Computed values

With PBE+D3(BJ), we obtain for Te on the As site (site 2 of 3) in Al₂PAs [Pm, no. 6] (1 out of 6) (remark: doubtful) a total magnetization of the cell of 0.004 μ_B and a maximum local spin moment of 0.000 μ_B.

With RPBE, we obtain for Sb on the Cd site (next to 4 Se) in Cd₃Se₂Te [P6₃mc, no. 186] (1 out of 18) (remark: doubtful: the moment doesn't fit the electron count, so bands are partly filled on this k-mesh) a total magnetization of the cell of 0.777 μ_B and a maximum local spin moment of 0.416 μ_B.

With PBE, we obtain for a neutral As interstitial in Ga10AlInP10As2 [P1] (24-atom cell) (remark: doubtful) a total magnetization of the cell of 0.283 μ_B and a maximum local spin moment of 0.107 μ_B.

With r2SCAN, we obtain for Mn substituting for Fe in FeNbO4 [F222] (1 in 8) a total magnetization of the cell of 1 μ_B and a maximum local spin moment of 3.849 μ_B.

Calculations on a neutral Sb vacancy in CsMnSb [P4/nmm] (24-atom cell) with r2SCAN (remark: doubtful) yield a total magnetization of the cell of 0.333 μ_B and a maximum local spin moment of 4.245 μ_B.

Calculations on a neutral native As interstitial in chalcopyrite MgSnAs₂ (cell size N_atoms = 32) with r2SCAN (remark: doubtful) yield a total magnetization of the cell of 0.500 μ_B and a maximum local spin moment of 0.082 μ_B.

Calculations on Bi on the Te site (site 2 of 3) in Mo₂SeTe₃ [P3m1, no. 156] (Bi doping level: 16.7%) with PBE (remark: doubtful) yield a total magnetization of the cell of 0.119 μ_B and a maximum local spin moment of 0.082 μ_B.

Calculations on a neutral Hf-site vacancy in hafnium zirconate (HfZrO₄) [P4̄m2, no. 115] (cell size N_atoms = 24) with PBEsol yield a total magnetization of the cell of 4 μ_B and a maximum local spin moment of 0.554 μ_B.

With PBE, we obtain for C substituting for N in InYAl2N4 [P-42m] (12.5% C) a total magnetization of the cell of 1 μ_B and a maximum local spin moment of 0.547 μ_B.

With PBE, we obtain for a neutral O vacancy in Na5CoSO2 [P4/mmm] (36-atom cell) a total magnetization of the cell of 8.002 μ_B and a maximum local spin moment of 1.912 μ_B.

Calculations on Mn substituting for Ag in LiAgGa2Te4 [I-4] (1 in 4) with LDA+U (remark: doubtful: the moment doesn't fit the electron count, so bands are partly filled on this k-mesh) yield a total magnetization of the cell of 4.248 μ_B and a maximum local spin moment of 4.374 μ_B.

Calculations on Zn on the Ga site in InGaSe₂ [P3̄m1, no. 164] (-1.2% biaxial strain in the (0001) plane, 1/8 doping) with PBE+D3(BJ) (remark: doubtful: the moment doesn't fit the electron count, so bands are partly filled on this k-mesh) yield a total magnetization of the cell of 0.555 μ_B and a maximum local spin moment of 0.030 μ_B.

Calculations on Pb on the Na site in Na₂Zn₂S₃ [P2₁/c, no. 14] (1 out of 8) with PBE yield a total magnetization of the cell of 1.001 μ_B and a maximum local spin moment of 0.192 μ_B.

Calculations on N on the O site (next to 2 Al and 2 Y) in yttrium monoaluminate (YAlO₃) [R32, no. 155] (N doping level: 2.38%) with r2SCAN yield a total magnetization of the cell of 1 μ_B and a maximum local spin moment of 0.591 μ_B.

With PBE+D3(BJ), we obtain for Br on the Te site (next to 3 Mn) in MnBi₂Te₄ [R3̄m, no. 166] (1 out of 16) (remark: doubtful: the moment doesn't fit the electron count, so bands are partly filled on this k-mesh) a total magnetization of the cell of 19.34 μ_B and a maximum local spin moment of 4.139 μ_B.

With PBE, we obtain for a neutral Si-site vacancy (4-fold site) in GeSi₂N₄ [Imma, no. 74] (cell size N_atoms = 56) (remark: doubtful: the moment doesn't fit the electron count, so bands are partly filled on this k-mesh) a total magnetization of the cell of 3.634 μ_B and a maximum local spin moment of 0.419 μ_B.

Calculations on N on the O site (next to 2 Ge and 1 Si) in GeSiO₄ [P4̄2₁m, no. 113] (N doping level: 12.5%) with PBE+D3 yield a total magnetization of the cell of 1 μ_B and a maximum local spin moment of 0.286 μ_B.

With PBEsol, we obtain for a neutral Al vacancy in ScAlN2 [P4/mmm] (32-atom cell) (remark: doubtful) a total magnetization of the cell of 0.215 μ_B and a maximum local spin moment of 0.020 μ_B.

With PBE+D4, we obtain for N on the O site (next to 3 Mg and 3 Zn) in Mg₂ZnO₃ [P3̄m1, no. 164] (1 out of 12) a total magnetization of the cell of 1 μ_B and a maximum local spin moment of 0.639 μ_B.

With PBEsol, we obtain for a neutral native Mo interstitial in Mo₂S₃Se [P3m1, no. 156] (cell size N_atoms = 24) (remark: doubtful: the moment doesn't fit the electron count, so bands are partly filled on this k-mesh) a total magnetization of the cell of 0.640 μ_B and a maximum local spin moment of 0.212 μ_B.

With r2SCAN, we obtain for N on the O site (site 6 of 7) in W₃MoO₁₂ [Cm, no. 8] (N doping level: 8.33%) a total magnetization of the cell of 1 μ_B.

With vdW-DF2, we obtain for a neutral Br-site vacancy (site 4 of 4) in HfZrBr₈ [P2, no. 3] (cell size N_atoms = 30) a total magnetization of the cell of 1 μ_B and a maximum local spin moment of 0.420 μ_B.

With LDA, we obtain for a neutral Ge-site vacancy in a sheet of GeSb₂Se₄ (cell size N_atoms = 28) (remark: doubtful) a total magnetization of the cell of 0.140 μ_B and a maximum local spin moment of 0.016 μ_B.

Calculations on Bi on the Si site in chromium silicon tritelluride (CrSiTe₃) [R3̄, no. 148] (1 out of 6) with LDA (remark: doubtful: the moment doesn't fit the electron count, so bands are partly filled on this k-mesh) yield a total magnetization of the cell of 17.88 μ_B and a maximum local spin moment of 3.483 μ_B.

Calculations on Bi on the Ru site in ZrRuO₄ [Cmmm, no. 65] (1 out of 4) with r2SCAN (remark: doubtful: the moment doesn't fit the electron count, so bands are partly filled on this k-mesh) yield a total magnetization of the cell of 2.693 μ_B and a maximum local spin moment of 1.285 μ_B.

With LDA, we obtain for neutral Ga on the As site in cubic gallium(III) arsenide (cell size N_atoms = 54) (remark: doubtful) a total magnetization of the cell of 0.004 μ_B.

Calculations on Nb substituting for Hf in HfO2 [Pca21] (1 in 8) with r2SCAN yield a total magnetization of the cell of 1 μ_B and a maximum local spin moment of 0.464 μ_B.

Calculations on Te on the Cl site (next to 6 K) in CsK₅Cl₆ [C2/m, no. 12] (Te doping level: 16.7%) with mBJ (remark: doubtful) yield a total magnetization of the cell of 1 μ_B and a maximum local spin moment of 0.558 μ_B.

Calculations on Sn on the P site (site 1 of 4) in Al₇P₄As₃ [R3m, no. 160] (Sn doping level: 25%) with r2SCAN+D3(BJ) (remark: doubtful) yield a total magnetization of the cell of 0.306 μ_B and a maximum local spin moment of 0.115 μ_B.

With PBE+D3(BJ), we obtain for As on the S site in In₄Se₃S [P3m1, no. 156] (1 out of 4) (remark: doubtful: the moment doesn't fit the electron count, so bands are partly filled on this k-mesh) a total magnetization of the cell of 0.556 μ_B and a maximum local spin moment of 0.065 μ_B.

With PBE, we obtain for Bi on the Te site (next to 2 Ga) in AlGaS₂Te [Imm2, no. 44] (1 out of 6) a total magnetization of the cell of 1 μ_B and a maximum local spin moment of 0.754 μ_B.

Calculations on a neutral Bi-site vacancy (next to 4 S and 1 Te) in Bi₂Sb₂S₃Te₃ [Cm, no. 8] (cell size N_atoms = 30) with r2SCAN+D3(BJ) (remark: doubtful) yield a total magnetization of the cell of 0.259 μ_B and a maximum local spin moment of 0.047 μ_B.